Calculated properties

r2SCAN meta-GGA run on neptunium diantimonide (NpSb2) [Cmce] finished: formation energy from the elements = -0.74 eV atom⁻¹
r2SCAN meta-GGA run on BaIrB2 [Amm2] finished: V/N = 19.2 Å3/atom
r2SCAN meta-GGA run on GdB3O6 [C2/c] finished: crystallographic density Dx = 4.84 g/cc, energy relative to competing phases = 2 meV/atom, cohesive energy = 6.91 eV atom⁻¹
DFT (PBE) run on neptunium diboride (NpB2) [P6/mmm] finished: crystallographic density Dx = 13.13 g/cc, energy relative to competing phases = -62 meV/atom, cohesive energy = 6.32 eV atom⁻¹, DOS at the Fermi level = 0.74 per eV per atom [measured: density = 12.47 g/cm³ (hexagonal, theoretical density from lattice)]
PBEsol run on MgO: MgO with 2 B and 1 C added, and 1 Mg removed, in charge state −2, structure f09da8 finished: energy difference ΔE with respect to the starting configuration = -2.99 eV
LDA run on C-face 3C-SiC(111) with a 1:1:1 mixed CCH/H/N termination finished: grafting reaction energy = -0.367 eV per site, ionisation potential = 5.19 eV, electron affinity (EA) = 3.87 eV
r2SCAN+rVV10 run on CsAcBe4N4(001) surface [P4/nbm] finished: γ_surf = 0.47 J/m2
r2SCAN meta-GGA run on LaRuGa [P4/nmm] finished: crystallographic density Dx = 7.48 g/cc, energy relative to competing phases = -59 meV/atom, cohesive energy = 4.95 eV atom⁻¹, DOS at the Fermi level = 0.36 per eV per atom
HSE06 hybrid DFT run on BiCuTe2 [P-3m1] finished: computed Eg = 0.96 eV
DFT (PBE) run on LaTh2 [P6/mmm], (10-10) surface finished: γ_surf = 0.79 J/m2
r2SCAN meta-GGA run on Sr2BiGaO6 [I4/m] finished: formation energy from the elements = -2.18 eV atom⁻¹
r2SCAN meta-GGA run on orthorhombic LaInO3 [Pnma] finished: formation energy from the elements = -2.80 eV atom⁻¹